{"compound": "HfZrO4", "space_group": "Pc, No. 7", "system": "fluorine–titanium complex (F_O–Ti_Hf), polar orthorhombic phase, Hf and Zr in alternate (001) planes, charge -1, spin 1, on the O site with 2 Hf and 1 Zr at a mean 2.11 Å, about C1 symmetry, nucleus: Zr with 7 O at 2.05 to 2.26 Å, 3.89 Å from the atom with the most spin", "method": "r2SCAN on HSE06 geometries", "remark": "not checked against measurements; the sign means little, as η is near 1", "CQ(⁹¹Zr) [MHz]": 15.4}
{"compound": "m-HfO2", "system": "scandium–zirconium complex (Sc_Hf–Zr_Hf), charge 0, spin 1/2, about C1 symmetry, nucleus: Zr with 7 O at 2.02 to 2.28 Å, part of the defect, 3.77 Å from the atom with the most spin", "method": "DD-PBE0 on HSE06 geometries", "CQ(⁹¹Zr) [MHz]": -23.3, "net spin within the atom's Voronoi cell [electrons]": -0.001}